{"compound": "Ir4SbAs3Se4", "space_group": "R3", "method": "DFT (r2SCAN)", "mean electronic relative permittivity": 15.54, "long-wavelength refractive index (mean over directions)": 3.942}
{"compound": "B2 ScRu", "method": "DFT (PBEsol)", "density of states within about 0.4 eV of the Fermi level [states/eV per atom]": 0.916, "shear modulus (Hill average) [GPa]": 58.22, "Young's modulus (Hill average) [GPa]": 155.4, "elastic constant C11 [GPa]": 261.5, "elastic constant C12 [GPa]": 104.0, "elastic constant C44 [GPa]": 47.48, "experiment": "Young's modulus 155 GPa (B2)"}
{"compound": "Mg2AsN3", "space_group": "Cmc21, #36", "system": "cell parameters taken from Mg2SbN3", "method": "hybrid DFT (HSE06)", "calculated smallest direct gap [eV]": 3.380}
{"compound": "VRh2Ir", "space_group": "Ama2", "method": "DFT (PBEsol)", "formation energy [eV per atom]": -0.5}
{"compound": "TiRuIrSn", "space_group": "I-4m2, #119", "method": "DFT (LDA)", "density of states within about 0.2 eV of the Fermi level [states/eV per atom]": 0.307, "mean Fermi velocity [10⁵ m/s]": 6.061}
{"compound": "CuAl3N2S2", "space_group": "P-4m2, #115", "method": "HISS", "calculated band gap [eV]": 2.5}
{"compound": "MgZn3Se4", "space_group": "P3m1, #156", "method": "DFT (r2SCAN)", "hole mass (harmonic mean over directions) [m_e]": 0.377}
{"compound": "stannite copper zinc tin sulphide", "method": "DFT (PBEsol)", "remark": "doubtful: the gap is so narrow that the bands may be crossed or inverted", "calculated smallest direct gap [eV]": 0.023}
{"compound": "In4GaP2Sb3", "space_group": "R3m, #160", "method": "DFT (r2SCAN)", "lowest optical phonon at the zone centre (negative if imaginary) [cm⁻¹]": 28.09}
{"compound": "Ag2CdSnSeSTe2", "space_group": "Cm, #8", "method": "AM05", "remark": "doubtful: it includes the strain energy of another functional's geometry", "formation energy [eV per atom]": -0.2}
{"compound": "Ti2W", "space_group": "I4/mmm, #139", "method": "DFT (r2SCAN)", "bulk modulus [GPa]": 146}
{"compound": "MgZnO2", "space_group": "P-4m2, #115", "system": "under biaxial strain of -2% in the (001) plane", "method": "DFT (r2SCAN)", "mean lattice thermal conductivity at 300 K [W/(m K)]": 35.58, "lattice thermal conductivity across the c axis at 300 K [W/(m K)]": 41.14, "lattice thermal conductivity along the c axis at 300 K [W/(m K)]": 24.48, "mean lattice thermal conductivity at 300 K with a single isotope of each element [W/(m K)]": 38.15}
{"compound": "B3PAsSb", "space_group": "Imm2, #44", "system": "at p = 3 GPa", "method": "DFT (r2SCAN)", "lowest optical phonon at the zone centre (negative if imaginary) [cm⁻¹]": 144.8, "mean lattice thermal conductivity at 300 K [W/(m K)]": 208.6, "mean lattice thermal conductivity at 300 K with a single isotope of each element [W/(m K)]": 257.6}
{"compound": "Zr2Si (dizirconium silicide)", "space_group": "I4/mcm, #140", "system": "under biaxial strain of +0.8% in the (001) plane", "method": "hybrid DFT (HSE06)", "calculated band gap [eV]": 0.0, "experiment": "unstrained Zr2Si (tetragonal, I4/mcm): band gap 0 eV (metallic, no gap)"}
{"compound": "ScAgCuIn", "space_group": "F-43m, #216", "system": "under biaxial strain of -2% in the (001) plane", "method": "hybrid DFT (HSE06)", "volume [Å³ per atom]": 18}
{"compound": "Si (elemental silicon)", "space_group": "P21/m, #11", "method": "GFN1-xTB (tight binding)", "calculated band gap [eV]": 0.4, "experiment": "Si (α): band gap 1.1 eV"}